First-principles data

According to HSE06, Fe2 Ir1 Zr3 (110) [P4/mmm] (6.8 Å thick film) (remark: doubtful) has an E_vac − E_F of 4.02 eV.